First-principles data

cesium copper selenide (CsCuSe) (No. 63) (+2.4% axial strain along [100] at fixed cross-section) was studied in PBE0+SOC (remark: without LO-TO splitting), where its ω_max(Γ) equals 325 cm^-1.